Calculated properties

Ga2Al5P2As5 (space group R3m), -1.5% uniaxial strain along [1-100] by DFT-PBE → calculated direct band gap 1.101 eV
cobalt platinum germanide (CoPt₃Ge₄) (space group Pm), +0.8% biaxial strain in the (010) plane by MACE-MPA-0 (machine-learned potential) → cell volume per atom 16.0 Å³/atom